First-principles data

S substituting for Cu at the (211) twin boundary in θ-CuAl2, on a Cu site at a distance of 3.5 Å from the grain boundary plane, 1 solute atom per 0.74 nm² of boundary
functional: r²SCAN
remark: not checked against measurements
segregation energy from a substitutional site in bulk CuAl2 (negative if bound): 0.52 eV